{"compound": "Mo7S13", "space_group": "Pmn21", "method": "hybrid DFT (HSE06)", "calculated band gap Eg [eV]": 0.5}
{"compound": "Co2Mg7O9", "space_group": "Fm-3m, #225", "method": "r²SCAN+U", "total magnetic moment per atom [μ_B/atom]": 0.0}